Simulation summary

r2SCAN predicts that Cd_Au in AuMgPtSc in #216 (on 1 of 16 sublattice sites) has a N(E) within ~0.4 eV of E_F of 0.469 states/eV per atom.
r2SCAN gives IrNi5 in Amm2 a length of lattice vector a of 4.107 Å, a lattice parameter b of 2.558 Å, a c-axis lattice parameter of 12.99 Å, a theoretical density of 11.82 g/cm³, a mean nearest-neighbour distance of 2.469 Å and a mean bond length at the Ni site for 12-fold coordination of 2.520 Å.
rMS-RPBEl gives Mn4V3W in #47 a N(E) within ~0.4 eV of E_F of 0.600 states/eV per atom.
PBEsol gives SSb4Te5 in #8 (remark: doubtful: it includes the strain energy of another functional's geometry) an E_form of -0.12 eV atom⁻¹.
r2SCAN gives a (1 1 1) slab of L12 NbRh3 (film thickness 6.7 Å) a γ_surf of 2.57 J m-2.
r²SCAN+SOC gives the (110) surface of Bi2Pd in Fm-3m (7.2 Å film) a γ_surf of 0.43 J m-2.
rVV10 gives B_S in sulphotsumoite (Bi3STe2) (on 1 of 6 sublattice sites) a computed HOMO-LUMO gap of 0.000 eV.
HSE06 gives neutral V_Er in ErFe2Si2 in #139 (25 atoms per supercell) a N(E) within ~0.4 eV of E_F of 0.299 states/eV per atom, a spin polarization near E_F of -10.01 %, a total spin moment m_s of the cell of 22.81 μB and a maximum spin magnetic moment on a single atom of 2.975 μB.
LDA gives a (100) thin film of GeS3Sc4 (~8 Å thick) a work function Φ of 3.47 eV.
PBEsol gives a (1 0 0) slab of CdHg4Se3Te2 in #44 (film thickness 6.7 Å) an electron affinity of 4.51 eV.
r²SCAN+SOC predicts that GaAl2As3 in Pmn21 (remark: doubtful: it includes the strain energy of another functional's geometry) has an E_form of -0.57 eV atom⁻¹.
LDA gives Mo3NbS4Se4 in #8 (remark: doubtful: it includes the strain energy of another functional's geometry) an E_form of -0.94 eV atom⁻¹.